Simulation summary

monoclinic Co₃GePtSi [Pm, no. 6] / PBE / mean distance from the Pt site to its 13 nearest neighbours: 2.684 Å